Relaxed structures from a DFT study of a neutral Te atom on Ge's site in H-covered Ge(001)-2×1

They can include metastable forms and reference structures, such as a clean host or a free molecule. Learned potentials proposed many of the starting structures, and made any amorphous part.

A slab (Ge111H24Te), relaxed in r2SCAN+rVV10 with the first 32 atoms held:
136
Lattice="11.3144 0 0 0 11.3144 0 0 0 32.5" pbc="T T F"
H 3.415 0.586 6
H 9.072 0.586 6
H 5.071 2.242 6
H 10.728 2.242 6
H 0.586 3.415 6
H 6.244 3.415 6
H 2.242 5.071 6
H 7.899 5.071 6
H 3.415 6.244 6
H 9.072 6.244 6
H 5.071 7.899 6
H 10.728 7.899 6
H 0.586 9.072 6
H 6.244 9.072 6
H 2.242 10.728 6
H 7.899 10.728 6
Ge 4.243 1.414 7
Ge 9.9 1.414 7
Ge 1.414 4.243 7
Ge 7.072 4.243 7
Ge 4.243 7.072 7
Ge 9.9 7.072 7
Ge 1.414 9.9 7
Ge 7.072 9.9 7
Ge 0 0 8.414
Ge 5.657 0 8.414
Ge 2.829 2.829 8.414
Ge 8.486 2.829 8.414
Ge 0 5.657 8.414
Ge 5.657 5.657 8.414
Ge 2.829 8.486 8.414
Ge 8.486 8.486 8.414
Ge 1.414 1.414 9.818
Ge 7.071 1.415 9.824
Ge 4.243 4.243 9.824
Ge 9.899 4.243 9.819
Ge 1.415 7.071 9.824
Ge 7.072 7.072 9.817
Ge 4.243 9.899 9.819
Ge 9.9 9.9 9.824
Ge 2.828 0 11.226
Ge 8.486 0.001 11.237
Ge 0 2.828 11.226
Ge 5.656 2.829 11.238
Ge 2.829 5.656 11.238
Ge 8.484 5.659 11.227
Ge 0.001 8.486 11.237
Ge 5.659 8.484 11.227
Ge 4.237 1.408 12.644
Ge 9.904 1.419 12.645
Ge 1.408 4.237 12.644
Ge 7.074 4.249 12.645
Ge 4.249 7.074 12.645
Ge 9.896 7.068 12.643
Ge 1.419 9.904 12.645
Ge 7.068 9.896 12.643
Ge 0.007 0.007 14.058
Ge 2.82 2.82 14.057
Ge 8.489 2.837 14.054
Ge 11.305 5.649 14.055
Ge 5.662 5.662 14.065
Ge 2.837 8.489 14.054
Ge 8.484 8.484 14.057
Ge 5.649 11.305 14.055
Ge 7.068 1.416 15.443
Ge 1.416 7.068 15.443
Ge 1.413 1.414 15.492
Ge 4.236 4.236 15.456
Ge 9.895 4.244 15.488
Ge 7.077 7.077 15.488
Ge 4.244 9.895 15.488
Ge 9.904 9.904 15.455
Ge 8.483 0.012 16.851
Ge 5.652 2.816 16.858
Ge 11.307 2.829 16.909
Ge 2.816 5.652 16.858
Ge 8.486 5.661 16.913
Ge 0.012 8.483 16.851
Ge 5.661 8.486 16.913
Ge 2.829 11.307 16.909
Ge 4.259 1.417 18.304
Ge 9.873 1.402 18.3
Ge 7.038 4.227 18.286
Ge 1.417 4.26 18.304
Ge 4.227 7.038 18.286
Ge 9.936 7.096 18.292
Ge 1.402 9.873 18.301
Ge 7.096 9.936 18.292
Ge 5.687 0.018 19.733
Ge 2.84 2.84 19.7
Ge 8.446 2.824 19.708
Ge 5.61 5.611 19.713
Ge 0.018 5.687 19.733
Ge 2.823 8.445 19.708
Ge 8.536 8.536 19.683
Ge 11.281 11.281 19.703
Ge 1.401 1.401 21.036
Ge 7.087 7.087 20.965
Ge 9.863 4.263 21.068
Ge 4.262 9.864 21.068
Ge 7.067 1.448 21.205
Ge 4.21 4.21 21.207
Ge 1.447 7.068 21.205
Ge 9.908 9.908 21.213
Ge 11.288 2.825 22.403
Ge 8.405 5.704 22.431
Ge 5.705 8.406 22.43
Ge 2.825 11.288 22.403
Ge 8.485 0.041 22.637
Ge 0.04 8.484 22.637
Ge 5.64 2.841 22.684
Ge 2.84 5.638 22.684
Ge 9.858 7.008 23.912
Ge 7.008 9.86 23.911
Ge 4.155 1.308 23.962
Ge 9.922 1.54 23.972
Ge 1.308 4.155 23.963
Ge 6.914 4.532 23.989
Ge 4.531 6.917 23.986
Ge 1.54 9.922 23.971
Ge 0.51 0.51 25.206
Ge 2.276 2.276 25.209
Ge 8.865 3.469 25.189
Ge 10.737 5.133 25.206
Ge 3.469 8.866 25.189
Ge 5.133 10.739 25.206
Ge 8.416 8.418 25.274
H 9.245 9.244 26.274
H 8.576 3.064 26.647
H 11.115 5.531 26.644
H 3.064 8.576 26.647
H 5.53 11.114 26.644
H 0.147 0.146 26.657
H 2.65 2.65 26.653
Te 6.919 6.936 26.807
H 7.618 7.636 28.16

A slab (Ge111H24Te), relaxed in r2SCAN+rVV10 with the first 32 atoms held:
136
Lattice="11.3144 0 0 0 11.3144 0 0 0 32.5" pbc="T T F"
H 3.415 0.586 6
H 9.072 0.586 6
H 5.071 2.242 6
H 10.728 2.242 6
H 0.586 3.415 6
H 6.244 3.415 6
H 2.242 5.071 6
H 7.899 5.071 6
H 3.415 6.244 6
H 9.072 6.244 6
H 5.071 7.899 6
H 10.728 7.899 6
H 0.586 9.072 6
H 6.244 9.072 6
H 2.242 10.728 6
H 7.899 10.728 6
Ge 4.243 1.414 7
Ge 9.9 1.414 7
Ge 1.414 4.243 7
Ge 7.072 4.243 7
Ge 4.243 7.072 7
Ge 9.9 7.072 7
Ge 1.414 9.9 7
Ge 7.072 9.9 7
Ge 0 0 8.414
Ge 5.657 0 8.414
Ge 2.829 2.829 8.414
Ge 8.486 2.829 8.414
Ge 0 5.657 8.414
Ge 5.657 5.657 8.414
Ge 2.829 8.486 8.414
Ge 8.486 8.486 8.414
Ge 1.414 1.415 9.819
Ge 7.072 1.413 9.822
Ge 4.242 4.244 9.822
Ge 9.9 4.243 9.82
Ge 1.415 7.071 9.824
Ge 7.072 7.071 9.82
Ge 4.243 9.9 9.819
Ge 9.9 9.901 9.824
Ge 2.828 -0.001 11.227
Ge 8.487 0.002 11.238
Ge 0.001 2.83 11.229
Ge 5.654 2.826 11.23
Ge 2.831 5.659 11.237
Ge 8.484 5.656 11.231
Ge 0.001 8.487 11.235
Ge 5.659 8.486 11.229
Ge 4.239 1.41 12.643
Ge 9.905 1.42 12.647
Ge 1.413 4.241 12.645
Ge 7.068 4.239 12.64
Ge 4.249 7.076 12.647
Ge 9.899 7.07 12.643
Ge 1.419 9.904 12.644
Ge 7.07 9.898 12.645
Ge 0.009 0.007 14.059
Ge 2.824 2.822 14.057
Ge 8.485 2.833 14.056
Ge 5.662 5.656 14.057
Ge 11.312 5.655 14.056
Ge 2.836 8.494 14.059
Ge 8.484 8.483 14.057
Ge 5.651 11.31 14.057
Ge 1.416 1.416 15.49
Ge 7.073 1.407 15.458
Ge 4.236 4.243 15.458
Ge 9.893 4.25 15.477
Ge 1.417 7.075 15.457
Ge 7.079 7.064 15.478
Ge 4.245 9.902 15.49
Ge 9.904 9.902 15.457
Ge 2.837 0.007 16.913
Ge 5.665 2.836 16.855
Ge 11.296 2.83 16.891
Ge 2.815 5.653 16.871
Ge 8.507 5.677 16.914
Ge 0.01 8.495 16.867
Ge 5.659 8.467 16.892
Ge 8.482 11.299 16.871
Ge 4.274 1.444 18.296
Ge 9.877 1.401 18.294
Ge 7.071 4.24 18.28
Ge 1.385 4.266 18.294
Ge 4.23 7.047 18.294
Ge 9.939 7.109 18.326
Ge 1.404 9.889 18.308
Ge 7.096 9.87 18.296
Ge 8.456 2.817 19.701
Ge 2.827 2.869 19.672
Ge 5.647 5.626 19.7
Ge 2.812 8.451 19.711
Ge 5.698 11.313 19.674
Ge 11.28 11.297 19.711
Ge 0.02 5.7 19.766
Ge 8.53 8.504 19.768
Ge 1.418 1.425 21.021
Ge 4.254 9.902 21.021
Ge 7.057 1.414 21.138
Ge 4.242 4.228 21.135
Ge 9.874 4.237 21.097
Ge 7.067 7.043 21.098
Ge 1.456 7.078 21.249
Ge 9.907 9.942 21.25
Ge 0.062 2.879 22.418
Ge 5.709 8.546 22.418
Ge 2.812 11.297 22.374
Ge 5.625 2.798 22.535
Ge 8.512 5.68 22.555
Ge 8.508 0.122 22.665
Ge 2.951 5.678 22.663
Ge 0.022 8.507 22.675
Ge 4.164 1.334 23.866
Ge 1.457 4.206 23.939
Ge 7.035 9.94 23.94
Ge 10.062 1.576 24
Ge 4.405 7.231 23.998
Ge 1.507 9.992 23.965
Ge 9.884 7.053 24.058
Te 7.118 4.289 24.503
Ge 0.588 0.559 25.224
Ge 2.362 2.308 25.192
Ge 3.388 9.072 25.224
Ge 5.137 10.846 25.192
Ge 11.06 5.279 25.29
Ge 8.108 8.226 25.289
Ge 9.48 3.434 25.497
Ge 6.261 6.648 25.497
H 2.786 2.684 26.623
H 5.512 11.269 26.623
H 0.21 0.195 26.671
H 0.205 5.725 26.687
H 3.025 8.693 26.67
H 8.555 8.683 26.687
H 9.127 3.011 26.933
H 5.838 6.302 26.935

A slab (Ge111H24Te), relaxed in r2SCAN+rVV10 with the first 32 atoms held:
136
Lattice="11.3144 0 0 0 11.3144 0 0 0 32.5" pbc="T T F"
H 3.415 0.586 6
H 9.072 0.586 6
H 5.071 2.242 6
H 10.728 2.242 6
H 0.586 3.415 6
H 6.244 3.415 6
H 2.242 5.071 6
H 7.899 5.071 6
H 3.415 6.244 6
H 9.072 6.244 6
H 5.071 7.899 6
H 10.728 7.899 6
H 0.586 9.072 6
H 6.244 9.072 6
H 2.242 10.728 6
H 7.899 10.728 6
Ge 4.243 1.414 7
Ge 9.9 1.414 7
Ge 1.414 4.243 7
Ge 7.072 4.243 7
Ge 4.243 7.072 7
Ge 9.9 7.072 7
Ge 1.414 9.9 7
Ge 7.072 9.9 7
Ge 0 0 8.414
Ge 5.657 0 8.414
Ge 2.829 2.829 8.414
Ge 8.486 2.829 8.414
Ge 0 5.657 8.414
Ge 5.657 5.657 8.414
Ge 2.829 8.486 8.414
Ge 8.486 8.486 8.414
Ge 1.414 1.414 9.82
Ge 7.074 1.412 9.822
Ge 4.241 4.245 9.822
Ge 9.9 4.243 9.82
Ge 1.415 7.071 9.824
Ge 7.072 7.071 9.82
Ge 4.243 9.9 9.82
Ge 9.899 9.901 9.824
Ge 2.828 -0.001 11.23
Ge 8.486 0 11.24
Ge 0 2.829 11.23
Ge 5.657 2.829 11.225
Ge 2.829 5.657 11.24
Ge 8.486 5.658 11.23
Ge 0 8.486 11.233
Ge 5.657 8.486 11.23
Ge 4.244 1.416 12.637
Ge 9.904 1.418 12.648
Ge 1.41 4.239 12.648
Ge 7.07 4.242 12.637
Ge 4.247 7.075 12.648
Ge 9.899 7.071 12.645
Ge 1.415 9.901 12.644
Ge 7.068 9.896 12.648
Ge 0.005 0.003 14.061
Ge 5.649 -0.001 14.055
Ge 2.828 2.82 14.056
Ge 8.486 2.837 14.055
Ge 5.665 5.658 14.056
Ge 11.309 5.654 14.061
Ge 2.832 8.491 14.061
Ge 8.483 8.48 14.061
Ge 1.421 1.41 15.485
Ge 7.076 1.41 15.456
Ge 4.239 4.247 15.456
Ge 9.893 4.247 15.485
Ge 1.415 7.071 15.463
Ge 7.076 7.065 15.486
Ge 4.239 9.907 15.485
Ge 9.9 9.9 15.464
Ge 8.486 -0.001 16.875
Ge 5.658 2.828 16.854
Ge 11.313 2.829 16.89
Ge 2.829 5.657 16.875
Ge 8.497 5.668 16.919
Ge 0.001 8.486 16.874
Ge 5.657 8.487 16.89
Ge 2.819 11.304 16.918
Ge 4.26 1.43 18.288
Ge 9.905 1.393 18.297
Ge 7.056 4.227 18.288
Ge 1.408 4.264 18.295
Ge 4.222 7.076 18.296
Ge 9.926 7.097 18.328
Ge 1.39 9.875 18.327
Ge 7.094 9.895 18.297
Ge 2.817 2.83 19.686
Ge 8.496 2.828 19.69
Ge 0.034 5.687 19.747
Ge 5.657 5.668 19.687
Ge 2.8 8.452 19.746
Ge 8.516 8.518 19.748
Ge 5.659 11.304 19.689
Ge 11.282 11.284 19.747
Ge 7.188 1.298 21.079
Ge 1.413 1.408 21.082
Ge 9.903 4.249 21.084
Ge 4.126 4.359 21.073
Ge 7.079 7.072 21.084
Ge 4.238 9.896 21.082
Ge 1.42 7.067 21.262
Ge 9.896 9.905 21.263
Ge 0.002 2.829 22.45
Ge 5.659 8.485 22.45
Ge 8.513 5.682 22.477
Ge 2.803 11.286 22.472
Ge 8.477 0.012 22.716
Ge 2.842 5.646 22.711
Ge 0.001 8.486 22.713
Te 5.658 2.83 22.818
Ge 9.961 1.523 24.01
Ge 1.361 4.135 24.006
Ge 9.846 7.013 24.023
Ge 4.354 7.127 24.008
Ge 6.966 9.842 24.008
Ge 1.473 9.956 24.022
Ge 3.998 1.163 24.226
Ge 7.324 4.488 24.236
Ge 0.448 0.48 25.287
Ge 10.879 5.178 25.288
Ge 8.009 8.043 25.288
Ge 3.31 8.926 25.287
Ge 2.169 2.257 25.375
Ge 9.158 3.401 25.381
Ge 6.232 6.322 25.379
Ge 5.088 10.647 25.377
H 0.028 0.071 26.71
H 11.302 5.591 26.709
H 2.899 8.505 26.709
H 8.419 8.466 26.71
H 2.528 2.66 26.814
H 8.803 2.997 26.821
H 5.827 5.968 26.819
H 5.489 11.007 26.816

A slab (Ge111H24Te), relaxed in r2SCAN+rVV10 with the first 32 atoms held:
136
Lattice="11.3144 0 0 0 11.3144 0 0 0 32.5" pbc="T T F"
H 3.415 0.586 6
H 9.072 0.586 6
H 5.071 2.242 6
H 10.728 2.242 6
H 0.586 3.415 6
H 6.244 3.415 6
H 2.242 5.071 6
H 7.899 5.071 6
H 3.415 6.244 6
H 9.072 6.244 6
H 5.071 7.899 6
H 10.728 7.899 6
H 0.586 9.072 6
H 6.244 9.072 6
H 2.242 10.728 6
H 7.899 10.728 6
Ge 4.243 1.414 7
Ge 9.9 1.414 7
Ge 1.414 4.243 7
Ge 7.072 4.243 7
Ge 4.243 7.072 7
Ge 9.9 7.072 7
Ge 1.414 9.9 7
Ge 7.072 9.9 7
Ge 0 0 8.414
Ge 5.657 0 8.414
Ge 2.829 2.829 8.414
Ge 8.486 2.829 8.414
Ge 0 5.657 8.414
Ge 5.657 5.657 8.414
Ge 2.829 8.486 8.414
Ge 8.486 8.486 8.414
Ge 1.414 1.415 9.82
Ge 7.073 1.412 9.821
Ge 4.241 4.244 9.821
Ge 9.899 4.244 9.82
Ge 1.415 7.071 9.823
Ge 7.072 7.071 9.82
Ge 4.243 9.9 9.82
Ge 9.9 9.901 9.823
Ge 8.487 0.002 11.238
Ge 0 2.83 11.229
Ge 5.654 2.825 11.227
Ge 2.83 5.658 11.238
Ge 8.484 5.656 11.233
Ge 0 8.486 11.234
Ge 5.659 8.486 11.229
Ge 2.827 11.313 11.228
Ge 4.24 1.411 12.64
Ge 9.904 1.42 12.647
Ge 1.411 4.242 12.646
Ge 7.066 4.237 12.638
Ge 4.249 7.075 12.647
Ge 9.899 7.071 12.645
Ge 1.416 9.902 12.645
Ge 7.07 9.897 12.646
Ge 0.005 0.005 14.059
Ge 2.825 2.822 14.055
Ge 8.483 2.833 14.056
Ge 5.662 5.654 14.056
Ge 11.312 5.657 14.059
Ge 2.833 8.491 14.059
Ge 8.486 8.484 14.059
Ge 5.651 11.311 14.055
Ge 1.415 1.416 15.484
Ge 7.073 1.404 15.459
Ge 4.233 4.245 15.459
Ge 9.887 4.255 15.476
Ge 1.417 7.076 15.464
Ge 7.083 7.059 15.476
Ge 4.245 9.901 15.484
Ge 9.905 9.902 15.464
Ge 2.828 -0.001 16.906
Ge 5.669 2.84 16.852
Ge 11.295 2.833 16.882
Ge 2.816 5.653 16.878
Ge 8.512 5.684 16.924
Ge 0.008 8.494 16.877
Ge 5.662 8.466 16.882
Ge 8.481 11.302 16.878
Ge 4.269 1.44 18.277
Ge 9.883 1.406 18.293
Ge 7.071 4.242 18.282
Ge 1.363 4.28 18.294
Ge 4.235 7.054 18.293
Ge 9.943 7.114 18.348
Ge 7.109 9.848 18.294
Ge 1.404 9.889 18.318
Ge 2.786 2.837 19.641
Ge 5.665 11.272 19.641
Ge 8.498 2.86 19.702
Ge 5.689 5.669 19.702
Ge 2.812 8.445 19.717
Ge 11.274 11.298 19.717
Ge 0.009 5.696 19.799
Ge 8.525 8.494 19.799
Ge 7.175 1.277 21.023
Ge 1.383 1.438 21.043
Ge 4.106 4.345 21.022
Ge 4.267 9.869 21.043
Ge 9.838 4.299 21.168
Ge 7.128 7.009 21.168
Ge 1.458 7.088 21.268
Ge 9.917 9.944 21.268
Ge 2.776 11.262 22.346
Ge 0.039 2.905 22.441
Ge 5.734 8.524 22.441
Te 5.675 2.847 22.597
Ge 8.555 0.134 22.721
Ge 8.402 5.573 22.727
Ge 2.963 5.726 22.721
Ge 0.017 8.503 22.701
Ge 4.047 1.217 23.948
Ge 1.442 4.24 23.948
Ge 7.07 9.927 23.948
Ge 9.872 7.043 24.034
Ge 1.505 9.99 23.986
Ge 10.022 1.68 24.072
Ge 4.509 7.192 24.072
Ge 7.211 4.382 24.658
Ge 0.557 0.573 25.228
Ge 2.313 2.348 25.224
Ge 3.402 9.042 25.228
Ge 5.177 10.798 25.224
Ge 11.051 5.305 25.312
Ge 8.135 8.222 25.311
Ge 9.335 3.56 25.564
Ge 6.39 6.506 25.563
H 2.796 2.688 26.643
H 5.517 11.28 26.643
H 0.228 0.202 26.685
H 0.286 5.798 26.662
H 3.032 8.713 26.685
H 8.627 8.771 26.662
H 9.3 2.997 26.997
H 5.827 6.472 26.997

A slab (Ge111H24Te), relaxed in r2SCAN+rVV10 with the first 32 atoms held:
136
Lattice="11.3144 0 0 0 11.3144 0 0 0 32.5" pbc="T T F"
H 3.415 0.586 6
H 9.072 0.586 6
H 5.071 2.242 6
H 10.728 2.242 6
H 0.586 3.415 6
H 6.244 3.415 6
H 2.242 5.071 6
H 7.899 5.071 6
H 3.415 6.244 6
H 9.072 6.244 6
H 5.071 7.899 6
H 10.728 7.899 6
H 0.586 9.072 6
H 6.244 9.072 6
H 2.242 10.728 6
H 7.899 10.728 6
Ge 4.243 1.414 7
Ge 9.9 1.414 7
Ge 1.414 4.243 7
Ge 7.072 4.243 7
Ge 4.243 7.072 7
Ge 9.9 7.072 7
Ge 1.414 9.9 7
Ge 7.072 9.9 7
Ge 0 0 8.414
Ge 5.657 0 8.414
Ge 2.829 2.829 8.414
Ge 8.486 2.829 8.414
Ge 0 5.657 8.414
Ge 5.657 5.657 8.414
Ge 2.829 8.486 8.414
Ge 8.486 8.486 8.414
Ge 1.414 1.414 9.819
Ge 7.072 1.414 9.824
Ge 4.242 4.243 9.824
Ge 9.902 4.241 9.819
Ge 1.415 7.071 9.824
Ge 7.07 7.073 9.819
Ge 4.243 9.9 9.819
Ge 9.9 9.901 9.824
Ge 2.829 0 11.227
Ge 8.486 0 11.24
Ge 0.001 2.827 11.231
Ge 5.657 2.828 11.235
Ge 2.829 5.657 11.24
Ge 8.486 5.657 11.221
Ge 0 8.486 11.235
Ge 5.656 8.487 11.231
Ge 4.239 1.411 12.643
Ge 9.905 1.416 12.649
Ge 1.412 4.238 12.649
Ge 7.077 4.248 12.638
Ge 4.245 7.077 12.649
Ge 9.895 7.066 12.638
Ge 1.418 9.904 12.643
Ge 7.066 9.898 12.649
Ge 0.009 0.003 14.063
Ge 2.826 2.82 14.063
Ge 8.491 2.838 14.055
Ge 5.667 5.662 14.055
Ge 11.305 5.652 14.055
Ge 2.831 8.494 14.063
Ge 8.481 8.476 14.055
Ge 5.649 11.312 14.063
Ge 1.417 1.412 15.498
Ge 7.071 1.422 15.453
Ge 4.251 4.243 15.453
Ge 9.901 4.242 15.492
Ge 1.406 7.072 15.453
Ge 7.07 7.073 15.492
Ge 4.24 9.903 15.498
Ge 9.9 9.892 15.453
Ge 8.486 0 16.846
Ge 2.829 5.657 16.846
Ge 2.829 0 16.931
Ge 0 2.829 16.919
Ge 5.659 2.831 16.869
Ge 8.486 5.657 16.916
Ge 5.657 8.486 16.919
Ge 11.312 8.483 16.869
Ge 4.268 1.439 18.314
Ge 9.887 1.378 18.296
Ge 7.058 4.23 18.311
Ge 1.45 4.257 18.296
Ge 4.207 7.058 18.296
Ge 9.913 7.085 18.311
Ge 1.389 9.875 18.314
Ge 7.085 9.936 18.296
Ge 5.689 0.034 19.732
Ge 8.437 2.756 19.707
Ge 2.863 2.86 19.732
Ge 5.584 5.609 19.707
Ge 0.073 5.706 19.707
Ge 2.794 8.454 19.732
Ge 8.534 8.559 19.707
Ge 11.283 11.28 19.732
Ge 10.094 4.049 20.924
Ge 6.878 7.265 20.924
Ge 1.439 1.39 21.045
Ge 4.218 9.925 21.045
Ge 7.072 1.404 21.255
Ge 4.232 4.243 21.255
Ge 1.424 7.071 21.256
Ge 9.9 9.91 21.256
Ge 2.829 0.001 22.434
Te 8.488 5.659 22.406
Ge 0.064 2.765 22.468
Ge 5.593 8.55 22.468
Ge 8.486 0 22.72
Ge 5.631 2.802 22.711
Ge 2.828 5.657 22.72
Ge 0.027 8.513 22.712
Ge 4.145 1.316 24.022
Ge 9.994 1.478 24.015
Ge 1.351 4.149 24.015
Ge 4.306 7.166 24.016
Ge 6.977 9.837 24.015
Ge 1.513 9.999 24.021
Ge 7.059 4.232 24.186
Ge 9.914 7.086 24.19
Ge 0.542 0.534 25.295
Ge 2.295 2.287 25.295
Ge 9.062 3.336 25.307
Ge 10.807 5.081 25.308
Ge 6.164 6.234 25.307
Ge 7.909 7.979 25.308
Ge 3.362 9.028 25.295
Ge 5.116 10.781 25.295
H 0.144 0.141 26.728
H 2.688 2.685 26.728
H 8.676 2.944 26.744
H 11.201 5.463 26.746
H 5.772 5.848 26.745
H 8.291 8.372 26.746
H 2.969 8.63 26.729
H 5.513 11.174 26.728

A slab (Ge111H24Te), relaxed in r2SCAN+rVV10 with the first 32 atoms held:
136
Lattice="11.3144 0 0 0 11.3144 0 0 0 32.5" pbc="T T F"
H 3.415 0.586 6
H 9.072 0.586 6
H 5.071 2.242 6
H 10.728 2.242 6
H 0.586 3.415 6
H 6.244 3.415 6
H 2.242 5.071 6
H 7.899 5.071 6
H 3.415 6.244 6
H 9.072 6.244 6
H 5.071 7.899 6
H 10.728 7.899 6
H 0.586 9.072 6
H 6.244 9.072 6
H 2.242 10.728 6
H 7.899 10.728 6
Ge 4.243 1.414 7
Ge 9.9 1.414 7
Ge 1.414 4.243 7
Ge 7.072 4.243 7
Ge 4.243 7.072 7
Ge 9.9 7.072 7
Ge 1.414 9.9 7
Ge 7.072 9.9 7
Ge 0 0 8.414
Ge 5.657 0 8.414
Ge 2.829 2.829 8.414
Ge 8.486 2.829 8.414
Ge 0 5.657 8.414
Ge 5.657 5.657 8.414
Ge 2.829 8.486 8.414
Ge 8.486 8.486 8.414
Ge 1.414 1.414 9.817
Ge 7.071 1.415 9.825
Ge 4.243 4.243 9.825
Ge 9.901 4.243 9.817
Ge 1.414 7.071 9.825
Ge 7.071 7.072 9.817
Ge 4.243 9.9 9.817
Ge 9.9 9.9 9.825
Ge 2.828 -0.001 11.224
Ge 8.485 0 11.239
Ge 0 2.828 11.225
Ge 5.658 2.829 11.24
Ge 2.829 5.657 11.239
Ge 8.486 5.658 11.223
Ge 0 8.486 11.239
Ge 5.657 8.486 11.225
Ge 4.236 1.407 12.643
Ge 9.906 1.42 12.644
Ge 1.409 4.236 12.644
Ge 7.079 4.251 12.644
Ge 4.249 7.077 12.644
Ge 9.894 7.066 12.643
Ge 1.42 9.906 12.645
Ge 7.064 9.895 12.644
Ge 0.009 0.01 14.057
Ge 2.82 2.817 14.057
Ge 8.495 2.839 14.058
Ge 11.305 5.648 14.055
Ge 5.667 5.667 14.058
Ge 2.839 8.494 14.057
Ge 8.477 8.477 14.055
Ge 5.646 11.306 14.057
Ge 7.066 1.419 15.441
Ge 4.247 4.237 15.441
Ge 1.416 7.069 15.441
Ge 9.897 9.901 15.441
Ge 1.416 1.412 15.498
Ge 9.905 4.241 15.498
Ge 7.07 7.076 15.498
Ge 4.241 9.902 15.498
Ge 8.478 0.003 16.838
Ge 2.832 5.65 16.838
Ge 0.005 8.491 16.837
Ge 2.829 0.001 16.927
Ge 0.006 2.828 16.926
Ge 5.651 2.822 16.855
Ge 8.482 5.653 16.915
Ge 5.657 8.492 16.926
Ge 4.266 1.437 18.315
Ge 9.869 1.381 18.29
Ge 7.043 4.215 18.298
Ge 1.469 4.254 18.303
Ge 4.21 7.041 18.29
Ge 9.929 7.1 18.276
Ge 1.385 9.871 18.3
Ge 7.082 9.955 18.303
Ge 8.418 2.758 19.71
Ge 5.587 5.589 19.71
Ge 0.079 5.728 19.677
Ge 2.795 8.444 19.707
Ge 8.557 8.565 19.677
Ge 11.273 11.281 19.707
Ge 5.692 0.059 19.752
Ge 2.888 2.864 19.752
Ge 10.005 4.169 20.903
Ge 6.997 7.176 20.903
Ge 1.407 1.403 21.023
Ge 4.231 9.893 21.023
Ge 1.437 7.062 21.24
Ge 9.891 9.923 21.24
Ge 7.035 1.458 21.305
Ge 4.287 4.207 21.305
Ge 11.312 2.803 22.422
Te 8.335 5.507 22.45
Ge 5.631 8.484 22.422
Ge 2.781 11.267 22.392
Ge 8.467 0.008 22.699
Ge 2.837 5.639 22.699
Ge 11.307 8.479 22.652
Ge 5.717 2.889 22.88
Ge 4.121 1.293 23.912
Ge 9.926 1.531 23.989
Ge 1.323 4.143 23.981
Ge 9.848 7.02 24.029
Ge 4.36 7.098 23.989
Ge 6.972 9.809 23.981
Ge 1.466 9.952 23.976
Ge 0.484 0.521 25.204
Ge 2.282 2.248 25.212
Ge 10.738 5.071 25.224
Ge 7.899 7.91 25.224
Ge 3.35 8.97 25.204
Ge 5.076 10.768 25.212
Ge 6.431 3.602 25.25
Ge 8.94 3.324 25.379
Ge 6.152 6.111 25.379
H 0.104 0.136 26.643
H 11.143 5.565 26.627
H 8.393 8.314 26.627
H 2.964 8.59 26.643
H 2.663 2.623 26.653
H 5.452 11.149 26.653
H 9.206 2.809 26.818
H 5.638 6.378 26.818
